Calculated properties

| Compound | System | Functional | Remark | Diffusion cross section at 100 eV [Å²] | Diffusion cross section at 300 eV [Å²] | Diffusion cross section at 1000 eV [Å²] | Diffusion cross section at 3000 eV [Å²] |
|---|---|---|---|---|---|---|---|
| pair of neutral Cl and Br atoms in vacuum | vs. Ecm, classical scattering on the repulsive part of V(r), lowest state found | scalar-relativistic r2SCAN | not checked against measurements | 3.88 | 2.30 | 1.11 | 0.532 |